DFT results

Within r2SCAN ΔSCF, a Zn atom (with a share of the trapped electrons; neighbours O at 1.98, 2.06 and 2.15 Å; nearest metal Zn at 2.44 Å; 1.75 Å from the defect) at an O vacancy holding one H (charge -1; as H on metal; the missing O was bonded to 4 Zn; nearest metals Zn at 1.3 Å, Zn at 1.7 Å, Zn at 1.7 Å, Zn at 2.8 Å and In at 3.3 Å) in amorphous In-Zn oxide (In:Zn = 1:3) (remark: not checked against measurements; a learned potential made the glass; it may ionize in a larger cell; metals trap two of the electrons, and in HSE06 such forms are almost never as stable as charge +1; includes a lasting rearrangement of the glass; without the cell's charged background, about 0.2 eV higher per unit of positive charge) is found to have a Zn 2p chemical shift in binding energy, referenced to the average of all Zn sites in the defect-free film of -0.31 eV. An O atom (bonded to 4 In at 2.05 to 2.23 Å) in a-In2O3 (defect-free, quenched sample 4) was studied in r²SCAN (remark: such values missed their lab check; a learned potential made the glass; the sign means little, as η is near 1), where its ¹⁷O quadrupole coupling constant (C_Q) equals 1.89 MHz and its electric field gradient asymmetry parameter equals 0.94.